Simulation summary

DFT (PBEsol) gives a film with its surfaces parallel to the (100) planes of gallium antimonide (about 14 Å thick, with Bi for the outermost Sb) a DOS within ~0.2 eV of E$_F$ of 0.444 states/eV per atom.
DFT (r2SCAN) predicts that MgAg$_2$TeSe$_4$ (Imma) has a DOS within ~0.4 eV of E$_F$ of 0.293 states/eV per atom.
DFT (PBEsol) predicts that a neutral oxygen vacancy in gillardite (H$_6$Cu$_3$NiO$_6$Cl$_2$) (36-atom cell) (remark: doubtful: the moment doesn't fit the electron count, so bands are partly filled on this k-mesh) has a DOS within ~0.4 eV of E$_F$ of 0.248 states/eV per atom, a degree of spin polarisation around E$_F$ of -8.58 %, a net spin magnetic moment per cell of 5.649 Bohr magnetons and a highest spin magnetic moment among all atomic sites of 1.529 Bohr magnetons.
hybrid DFT (HSE06) gives the (1 1 1) surface plane of Pd$_2$P (Fm$\bar{3}$m) (9.8 Å film) an E$_{vac}$ − E$_F$ of 4.38 eV.
TM predicts that a neutral cobalt-on-palladium antisite in Ti$_4$Co$_3$Pd (R$\bar{3}$m) (32-atom cell, from the pure elements) (remark: doubtful: it includes the strain energy of another functional's geometry) has a ΔE$_f$ of -0.14 eV.
DFT (PBEsol) gives a neutral Ni vacancy (4-fold site) in NiSiO3 (C2/c) (40-atom cell) (remark: doubtful: the moment doesn't fit the electron count, so bands are partly filled on this k-mesh) a calculated maximum gap around the Fermi energy of 0.784 eV and a calculated energy separation between the highest filled and lowest empty states of 0.000 eV.
RS-DDH gives Cs$_3$H$_2$F (P$\bar{3}$m1) a calculated maximum gap around the Fermi energy of 5.411 eV and a calculated energy separation between the highest filled and lowest empty states of 5.411 eV.
r²SCAN+rVV10 predicts that the (10-10) surface of ZrFeSb (P63mc) (11.2 Å film) has a total magnetic moment per atom of 0.64 μB/atom.
DFT (PBEsol) predicts that magnesium at the zinc position in LaAu$_2$Zn$_2$ (I4/mmm) (1 in 10) has a ΔE$_{sub}$ of -0.27 eV.
DFT (r2SCAN) gives Co$_3$Pd (P$\bar{6}$m2) an atomic volume of 12.0 Å³ per atom.
PBEsol+DMFT gives Ni$_2$RhAl$_4$ (I4/mmm) a largest local d moment surviving at long times in the paramagnet of 0.195 Bohr magnetons, a maximum short-time (τ = 0) d-shell moment of 1.222 Bohr magnetons and a mass enhancement m*/m of 1.288.
HSE03 predicts that tin at the germanium position in FeGaGe (Fddd) (25% Sn) has a DOS within ~0.4 eV of E$_F$ of 0.355 states/eV per atom, a degree of spin polarisation around E$_F$ of -6.92 %, a net spin magnetic moment per cell of 10.45 Bohr magnetons and a highest spin magnetic moment among all atomic sites of 2.959 Bohr magnetons.
DFT (PBEsol) gives the (11-20) surface of YCuSe2 (P3m1) (6.1 Å film) a calculated direct gap E$_g$,dir of 1.190 eV.
hybrid DFT (HSE06) gives nickel at the cobalt position in ScHfRuCo (F$\bar{4}$3m) (1 in 8) a degree of spin polarisation around E$_F$ of 12.87 % and a highest spin magnetic moment among all atomic sites of 1.595 Bohr magnetons.
MACE-MPA-0 (machine-learned potential) gives the (1 1 0) surface plane of RhAl$_4$Ge (I4$_1$/amd) (4.2 Å film) an E$_{surf}$ of 1.02 J/m².
HISS predicts that the (0 1 0) surface plane of CsZnInP$_2$ (C2/m) (6.2 Å film) has a calculated bandgap of 0.70 eV.
hybrid DFT (HSE06) gives Ba$_2$Bi$_2$LiAgS$_2$Se$_4$ (Amm2) a calculated bandgap of 1.99 eV.
DFT-LDA predicts that the (11$\bar{2}$0) surface plane of PdFeTe$_2$ (P$\bar{3}$m1) (8.0 Å film) has a total magnetic moment per atom of 0.70 μB/atom.
hybrid DFT (HSE06) predicts that the (1 0 1) surface plane of TiAu$_4$ (I4/m) (6.7 Å film) has an E$_{vac}$ − E$_F$ of 4.94 eV.
DFT (PBEsol) gives Ba2AgO4 (Fmmm) an atomic volume of 15.7 Å³ per atom.
hybrid DFT (HSE06) gives ordered Hf$_{0.25}$Zr$_{0.5}$Ti$_{0.25}$N (C2/m) a calculated bandgap of 0.00 eV.
HSE03 predicts that a neutral Ga vacancy in In2GaSe3 (C2/m) (36-atom cell) has a calculated maximum gap around the Fermi energy of 0.756 eV, a calculated energy separation between the highest filled and lowest empty states of 0.602 eV, a net spin magnetic moment per cell of 1 Bohr magnetons and a highest spin magnetic moment among all atomic sites of 0.489 Bohr magnetons.
HSEsol predicts that Sr2Au2Sb (C2/m) has a DOS within ~0.4 eV of E$_F$ of 0.390 states/eV per atom.
DFT (r2SCAN) predicts that a neutral selenium vacancy (site 2 of 4) in ordered Mg$_{0.5}$Hg$_{0.5}$Se (P1) (32-atom cell) has a calculated maximum gap around the Fermi energy of 1.502 eV and a calculated energy separation between the highest filled and lowest empty states of 1.502 eV.